Computed values

Task: estimate the revTPSS result for AgInTe$_{2}$ (silver indium telluride) (space group I-42d) (remark: doubtful: it includes the strain energy of another functional's geometry).
Answer: enthalpy of formation -0.18 eV atom⁻¹
In experiments on AgInTe2 (I-42d), the formation enthalpy is -123 kJ/mol.

Task: estimate the mBJ result for ClScSe (space group Pmmn).
Answer: theoretical band gap E$_{g}$ 2.18 eV

Q: What does r2SCAN give for a neutral Al vacancy defect in Al$_{2}$NTi$_{6}$ (space group Fm-3m) (36-atom cell)?
A: The mean outward relaxation of the nearest neighbours around the defect is 0.063 Å and the max. displacement of host atoms is 0.064 Å.

Q: What does HSE06 give for a (110)-oriented Fe$_{2}$IrZr$_{3}$ surface (space group P4/mmm) (4.5 Å film)?
A: The DOS within ~0.2 eV of E$_{F}$ is 0.516 states/eV per atom, the spin polarization near the Fermi level is -8.70 % and the maximum local spin moment is 2.917 μB.

Task: estimate the SevenNet-l3i5 (machine-learned potential) result for the (100) surface of VW3N4 (space group Imm2) (7.1 Å film).
Answer: surface formation energy 1.94 J m-2

Q: What does HSE06 give for GeHfRh (space group P-62m)?
A: The theoretical band gap E$_{g}$ is 0.00 eV.

Q: What does LDA give for BCd$_{2}$Cl$_{2}$CsO$_{3}$ (space group R32) (remark: doubtful: it includes the strain energy of another functional's geometry)?
A: The enthalpy of formation is -1.84 eV atom⁻¹.

Q: What does PBEsol give for P$_{11}$Pt$_{8}$SbSr$_{2}$ (space group P1)?
A: The volume is 17.7 A^3/atom.

Task: estimate the r2SCAN result for a neutral Au vacancy defect in Au$_{2}$Cu$_{3}$Zn$_{3}$ (space group Pmmm) (32-atom cell).
Answer: DOS within ~0.4 eV of E$_{F}$ 0.281 states/eV per atom

Task: estimate the WC result for the (110) facet of PtGe$_{2}$ (platinum digermanide) (space group Pnnm) (12.7 Å film).
Answer: DOS within ~0.4 eV of E$_{F}$ 0.340 states/eV per atom

Q: What does HSE06 give for AgBaSi (space group P2$_{1}$3)?
A: The DOS within ~0.4 eV of E$_{F}$ is 0.423 states/eV per atom.

Task: estimate the r2SCAN result for the (010) surface of Zr5FePt2 (space group Pbam) (10.3 Å film).
Answer: vacuum work function 3.51 eV

Task: estimate the r2SCAN result for Zn substituting for Al in Al$_{2}$Mo$_{5}$Ru (space group P-4m2) (1 in 8).
Answer: DOS within ~0.4 eV of E$_{F}$ 0.531 states/eV per atom

Task: estimate the LDA result for the neutral H interstitial in Cs$_{2}$IrO$_{6}$Pd (space group P-3m1) (30-atom cell) (remark: not the ground state).
Answer: total magnetic moment per cell 7.92 μB and maximum local spin moment 1.261 μB

Q: What does PET-MAD-S 1.6 (machine-learned potential) give for Pb substituting for Mg (site 1 of 2) in CaMg6La (space group P-6m2) (1 in 36)?
A: The substitution energy E$_{sub}$ is -1.01 eV.

Task: estimate the PET-MAD-S 1.6 (machine-learned potential) result for Ba2PdGa2 (space group C2/m).
Answer: lowest q = 0 optical phonon frequency ν$_{opt}$ (minus sign if imaginary) 48.36 cm⁻¹

Task: estimate the PBEsol result for a neutral Cd vacancy (site 5 of 7) in Cd7Se6Te (space group R3m) (42-atom cell, from the pure elements).
Answer: E$_{form}$ 3.27 eV

Task: estimate the PBEsol result for P substituting for O in CsO (cesium peroxide) (space group Cmce) (1 in 16).
Answer: total magnetic moment per cell 1 μB and maximum local spin moment 0.155 μB

Q: What does r2SCAN give for a (10-11)-oriented Al$_{3}$Fe$_{8}$ surface (space group R-3m) (6.9 Å film)?
A: The vacuum work function is 4.12 eV.

Q: What does HSE06 give for P substituting for O in layered LiCrO2 (space group R-3m) (1 in 14) (remark: not the ground state)?
A: The theoretical largest eigenvalue gap in the neighborhood of the Fermi level is 2.291 eV, the theoretical gap between the highest occupied and lowest unoccupied levels is 0.000 eV, the total magnetic moment per cell is 20 μB and the maximum local spin moment is 2.884 μB.

Task: estimate the HSE06 result for a (100)-oriented S$_{2}$Sb$_{6}$Te$_{7}$ surface (space group C2/m) (8.3 Å film).
Answer: theoretical band gap E$_{g}$ 1.23 eV

Task: estimate the HISS+SOC result for the (001) surface of PbTe2 (space group Pnnm) (9.5 Å film).
Answer: electron affinity 4.14 eV

Q: What does r2SCAN give for a (110)-oriented AlCoIrTi surface (space group P4mm) (6.4 Å film)?
A: The mean distance to the closest neighbouring atom is 2.493 Å, the distance between the top and bottom atomic planes of the slab is 4.483 Å and the smallest interatomic separation is 2.371 Å.

Q: What does PBEsol give for neutral antisite Pt on the Cu sublattice (site 1 of 3) in Cu$_{3}$Pd$_{4}$Pt (space group Pmma) (32-atom cell)?
A: The DOS within ~0.4 eV of E$_{F}$ is 0.968 states/eV per atom.